First-principles data

1. ordered Mg₀.₅Cd₀.₅In₂Se₄ (R3m): r²SCAN volume 26.4 Å3/atom
2. nickelous oxide (I4/mmm), spins parallel: PBEsol+U+SOC net magnetization 1.00 μ_B/atom
3. MgCd3Zn2S6 (P3m1), on the lattice of MgCd3Zn2Se6: HSE06 theoretical electronic band gap 2.12 eV
4. In5AlP6 (Pm): GGA-PBEsol electron band mass 0.08 mₑ
5. Sb₄Te₃ (R3̄m), -1.5% uniaxial strain along [11-20]: r²SCAN volume 33.3 Å3/atom
6. Al₄BP₅ (R3m): r²SCAN volumetric mass density 2.409 g/cm^3, nearest-neighbor distance averaged over all atoms 2.250 Å, length of lattice vector a 3.752 Å, lattice constant c 46.41 Å, Al-site bond length averaged over the 4 nearest neighbours 2.338 Å
7. CaAlCuS₃ (Cmcm): HSE06 theoretical E_g^dir 2.289 eV
8. C₄H₁₀ (P2₁/c), at 3 GPa: PET-OMAD-S+D3(BJ) (machine-learned potential) volume 6.0 Å3/atom
9. Li2NiIn (F-43m), on the lattice of Li2PtIn: GGA-PBEsol nearest-neighbor distance averaged over all atoms 2.724 Å, Ni-site bond length averaged over the 8 nearest neighbours 2.724 Å
10. BaTeP₂O₈ (C2/m): MS0 electron band mass 1.50 mₑ
11. Ca₆Cd₂N (Fm3̄m), -0.5% biaxial strain in the (111) plane: r2SCAN+SOC DOS within ~0.2 eV of E_F 0.717 states/eV per atom
12. Ti2SnPtS8 (P3m1): GLLB-SC theoretical electronic band gap 0.72 eV
13. C4H10Se (P21), at 4 GPa: rVV10 volume 7.6 Å3/atom
14. Pb₂CoO₂Cl₂ (I4/mmm): r2SCAN+rVV10 volume 18.1 Å3/atom
15. AuRh₇ (Fm3̄m), +1.2% uniaxial strain along [110]: SevenNet-0 (machine-learned potential) volume 14.7 Å3/atom
16. CoPd₃Au₂Sn₈ (Pm): HSE06 (remark: doubtful: it includes the strain energy of another functional's geometry) heat of formation -0.30 eV/atom
17. Ga₃PAs₂ (P3̄m1): vdW-DF volume 20.6 Å3/atom
18. Na₂ScBiSe₂S₂ (P2/m), +1.5% biaxial strain in the (001) plane, other dimensions held: vdW-DF-cx hole eff. mass (directional harmonic avg.) 0.422 mₑ, elastic strain energy 3.592 meV per atom, mean in-plane stress σ_∥ (positive = tensile) 1.759 GPa
19. Hf2CrSi2 (C2/m), no spin: r2SCAN+rVV10 DOS within ~0.4 eV of E_F 0.679 states/eV per atom
20. KRhAu3C6N6 (P312): GGA-PBEsol net magnetization 0.05 μ_B/atom
21. Cd₂PCl (R3m): GGA-PBEsol volume 27.2 Å3/atom
22. Sb₂InSn (P4/mmm), -3% biaxial strain in the (001) plane, other dimensions held: GGA-PBEsol (remark: doubtful: the k-mesh, or the interpolation on it, may be too coarse) DOS within ~0.2 eV of E_F 0.466 states/eV per atom, average Fermi velocity 9.416 10⁵ m/s
23. indium orthoarsenate (C222₁): r²SCAN heat of formation -1.51 eV/atom; vs experiment: InAsO4 (phase not stated): formation enthalpy = -1.69 eV/atom (298 K)
24. magnesium monosulfide (P4₂/mnm): HSE06 theoretical E_g^dir 4.516 eV